otherwise H-covered Ge(001)-2×1, reaction I* + H* → HI(g) (recombinative desorption) at the two atoms of one dimer (Ge-I and Sn-H), 2.56 nm² cell by r²SCAN+rVV10 → transition-state interatomic distance of the I–H bond made in the reaction 1.64 Å, d(Sn–H) at the TS (bond cleaved) 3.08 Å, d(Ge–I) at the TS (bond cleaved) 2.96 Å, lower bound on ν$_{imag}$ at the transition state 24 cm-1